First-principles data

When a two-dimensional crystal of monoclinic SnBiSbTe$_{4}$ (P2/m) (1 layer thick) is calculated with r2SCAN+rVV10, the mean distance to the nearest neighbour is 3.051 Å, the height between the outermost atoms is 11.19 Å, the lattice constant a is 4.357 Å and the lattice constant b is 7.557 Å.
We ran r2SCAN+rVV10 on a two-dimensional crystal of monoclinic VSnPt$_{2}$Se$_{8}$ (C2/m) (2L) and found that its electron affinity is 5.24 eV.
When the (10-10) surface of hexagonal barium oxide (P6$_{3}$/mmc) (3.9 Å thick) is calculated with DFT-HSE06, the ionization energy is 3.69 eV. Experiment gives BaO (Fm-3m) an ionisation energy of 5 eV (photoemission threshold).
When rhombohedral ZnW$_{8}$N$_{9}$ (R3m) (closely spaced dopants) is calculated with DFT-PBEsol, the interaction energy of the pair (negative for attraction) is 0.405 eV.